GGA-PBEsol run on m-HfO2, Co(i) migration, path: the lowest for long-range travel within one plane, charge 0 (remark: a rival form or path lies close; the supercell may bias an open shell's anisotropy; not checked against measurements) finished: lowest eigenvalue of the saddle-point elastic dipole tensor relative to the orientation-averaged ground state (positive for lattice expansion) = 0.0 eV, intermediate principal value of the saddle-point elastic dipole tensor relative to the orientation-averaged ground state (positive = expansive) = 14.1 eV, ΔP_max, largest principal elastic dipole of the transition state after subtracting the orientation-averaged ground-state dipole (positive for dilatation of the crystal) = 17.6 eV
HSE06 on r²SCAN geometries run on InGaZnO4 in the amorphous phase, O atom (bonded to 2 In, 1 Ga and 1 Zn; 4.00 Å from the defect) at interstitial H (charge -1; as H on metal; nearest metals Zn at 1.7 Å, In at 1.8 Å, Ga at 2.9 Å, Zn at 3.0 Å and In at 3.2 Å) (remark: such values missed their lab check; a learned potential made the glass; usually not the lowest form at this charge; includes a lasting rearrangement of the glass) finished: ¹⁷O quadrupolar coupling constant C_Q = 1.49 MHz
HSE run on α-quartz SiO2 (space group P3221), Sn on Si's site next to a vacancy of O, charge +1, spin 1/2, about C1 symmetry (remark: this charge is never the stable one) finished: sum of O atomic spin populations = 0.36 electrons, sum of Si atomic spin populations = 0.02 electrons, sum of Sn atomic spin populations = 0.62 electrons
rev-vdW-DF2 run on the reaction Ta((CH3)3CNH)N* → Ta((CH3)3CN)N* + H* on N-terminated ε-TaN(10-11) (remark: the barrier may be too low, as DFT didn't follow the whole path) finished: dTS(N-H), breaking bond = 1.41 Å, absolute value of the transition-state imaginary frequency, frozen slab = 1143 cm^-1, q_ads(TS), net Bader charge = -0.43 e, ΔZPE‡ (forward) = -0.14 eV